Calculated properties

crystal & symmetry & system & theory & result \\
\hline
GdTaO$_{4}$ (gadolinium tantalate) & #13 & -1% biaxial strain in the (001) plane & GGA-PBEsol & longest Gd bond length in the first coordination shell 2.482 Å; strain perpendicular to the (001) plane 0.745 % \\
orthorhombic gadolinium scandate & - & -3% uniaxial strain along [001] & GGA-PBEsol & longest Gd bond length in the first coordination shell 2.856 Å; mean lateral strain ε$_{lat}$ 0.971 % \\